hexagonal Ga2S3 | HSE06 | calculated band gap 2.93 eV; vs measured: Ga2S3 (Cc): band gap = 2.8 eV
HgCd2O3 (space group R-3m) | G0W0 with spin-orbit coupling | calculated band gap 1.32 eV
TlIn5S6 (space group P21/m) | HSE06 | calculated band gap 1.72 eV
Ag2CuTaTe4 (space group P-42m) | HSE06 | calculated band gap 1.82 eV